According to rev-vdW-DF2, Ru(CH3)Cl3* dissociation into RuCl3* and CH3* on Ru(0001) (remark: further bonds break past the saddle) has a Ru-C distance in the transition state (breaking bond) of 2.79 Å, a magnitude of the transition state's imaginary frequency (rigid slab) of 123 cm-1, a net Bader charge on the adsorbate in the transition state of -1.14 e and a zero-point correction to the forward barrier of -0.07 eV.